Calculated properties

Formula, System, Method, Remark, E − E_wz [meV per formula unit]
layered hexagonal (held flat) Al0.67Sc0.33N with Mg on 8.33% of the cation sites and Si on 8.33% of the cation sites, "stress-free, one quasi-random Al24Sc16Si4Mg4N48 cell", DFT (PBEsol), not checked against measurements, 51.8
"AlN, layered hexagonal, buckling suppressed by constraint, cation-site dopants Ca (25%) and Sn (25%)", "fully relaxed, single Al24Ca12Sn12N48 SQS", r2SCAN meta-GGA, not checked against measurements, 215.7
layered hexagonal (held flat) AlN with Li on 2.08% of the cation sites and Hf on 4.17% of the cation sites, "stress-free, one quasi-random Al45Hf2LiN48 cell", DFT (PBEsol), not checked against measurements, 142.8
"Zn0.67Mg0.33O with 2.08% cation-site Ce doping compensated by 2.08% cation-site vacancies in the layered-hexagonal (h-BN-type) phase, layers held planar", "fully relaxed, single Zn30Mg16CeO48 SQS", r2SCAN meta-GGA, not checked against measurements, 54.3
rock salt GaN with Mg on 12.5% of the cation sites and Mo on 4.17% of the cation sites, "stress-free, one quasi-random Ga40Mg6Mo2N48 cell", HSE06 on r2SCAN+rVV10 geometries, the same calculation in r2SCAN+rVV10 missed its lab check, 688.8
layered hexagonal (held flat) Al0.75Sc0.25N with Mg on 8.33% of the cation sites and Si on 8.33% of the cation sites, "stress-free, one quasi-random Al28Sc12Si4Mg4N48 cell", DFT (PBEsol), not checked against measurements, 84.1
"GaN, layered hexagonal, buckling suppressed by constraint, cation-site dopants Li (2.08%) and Ti (4.17%)", "fully relaxed, single Ga45Ti2LiN48 SQS", HSE06 on r2SCAN+rVV10 geometries, not checked against measurements, 420.8
rs-Zn0.67Mg0.33O with 8.33% Sc and 4.17% charge-compensating vacancies on the cation sites, "fully relaxed, single Zn26Mg16Sc4O48 SQS", HSE06 on r2SCAN+rVV10 geometries, the same calculation in r2SCAN+rVV10 missed its lab check, 25.4
"GaN, layered hexagonal, buckling suppressed by constraint, cation-site dopants Ca (8.33%) and Sn (8.33%)", "fully relaxed, single Ga40Ca4Sn4N48 SQS", r2SCAN meta-GGA, not checked against measurements, 397.1
"AlN, layered hexagonal, buckling suppressed by constraint, cation-site dopants Be (25%) and Si (25%)", "fully relaxed, single Al24Be12Si12N48 SQS", r2SCAN+rVV10, not checked against measurements, 366.6
"Zn-doped layered hexagonal BeO (41.7% of cation sites, layers held flat)", "fully relaxed, single Be28Zn20O48 SQS", r2SCAN meta-GGA, not checked against measurements, 244.7